Calculated properties

Calculations on Al4Te2SeS (P3m1, no. 156) with SevenNet-l3i5+D3(BJ) (machine-learned potential) yield a minimum optical phonon frequency ω_min at the Γ point (imaginary modes negative) of 16.55 cm-1.
With DFT (PBEsol), we obtain for a 2D sheet of PtSe2 (platinum diselenide) (ΔL/L0 = +1% along the in-plane direction orthogonal to a shortest lattice vector, other dimensions clamped) a minimum optical phonon frequency ω_min at the Γ point (imaginary modes negative) of 176.8 cm-1.
With DFT (PBEsol), we obtain for Al2AsSb (P-4m2, no. 115) a minimum optical phonon frequency ω_min at the Γ point (imaginary modes negative) of 73.58 cm-1.
Calculations on ScZnAlO4 (R3m, no. 160) (under biaxial strain of +1% in the (0001) plane) with DFT (PBEsol) yield a minimum optical phonon frequency ω_min at the Γ point (imaginary modes negative) of 108.3 cm-1.
Calculations on Zn4S3Te (Cm, no. 8) with MACE-MPA-0 (machine-learned potential) yield a minimum optical phonon frequency ω_min at the Γ point (imaginary modes negative) of 55.79 cm-1.
Calculations on Cu2O (Pn-3m) (+6.75% shear strain between [001] and [110]) with PET-OMat-S (machine-learned potential) yield a minimum optical phonon frequency ω_min at the Γ point (imaginary modes negative) of 56.18 cm-1.
Calculations on FeCo2Mn (P4mm) with SevenNet-0 (machine-learned potential) yield a minimum optical phonon frequency ω_min at the Γ point (imaginary modes negative) of 126.2 cm-1.
With DFT (PBEsol), we obtain for CsCaHfNbO6 (F-43m, no. 216) a minimum optical phonon frequency ω_min at the Γ point (imaginary modes negative) of -150.4 cm-1.
Calculations on rutile magnesium fluoride (under biaxial strain of -3.6% in the (001) plane) with DFT (PBEsol) yield a minimum optical phonon frequency ω_min at the Γ point (imaginary modes negative) of 37.50 cm-1, a mean electronic dielectric constant ε∞ of 2.015, a direction-averaged n(0) of 1.419 and an optical birefringence (extraordinary minus ordinary) of 0.018. Experimentally, unstrained MgF2 (P42/mnm) has a refractive index of 1.38 (approximate) and a size of the birefringence of 0.012 (single crystal, green light, optically positive). Experimentally, unstrained MgF2 (rutile, P42/mnm) has an electronic permittivity of 1.9.
With DFT (PBE), we obtain for LaRu3Si2 (P6/mmm) (at 4 GPa) a minimum optical phonon frequency ω_min at the Γ point (imaginary modes negative) of 37.44 cm-1.
Calculations on MgZn4S5 (R3m) (+1.5% biaxial strain in the (0001) plane) with DFT (PBE) yield a minimum optical phonon frequency ω_min at the Γ point (imaginary modes negative) of 44.59 cm-1, a mean electronic dielectric constant ε∞ of 5.529, a direction-averaged n(0) of 2.351 and an optical birefringence (extraordinary minus ordinary) of -0.042.
Calculations on Ga2AlP2Sb (P3m1, no. 156) with r²SCAN+rVV10 yield a minimum optical phonon frequency ω_min at the Γ point (imaginary modes negative) of 41.77 cm-1.